Formula, Symmetry, Method, Result
Pd4AuTe8, R-3m, r2SCAN+rVV10, ΔEf -0.23 eV/atom
Y2AlVO6, P2_1/c, r2SCAN+U, electric field gradient Vzz at V -8.69 ×10²¹ V/m²; EFG asymmetry (V) 0.35; absolute value of the nuclear quadrupole coupling constant of vanadium 10.9 MHz; highest pure quadrupole resonance frequency of vanadium 2.31 MHz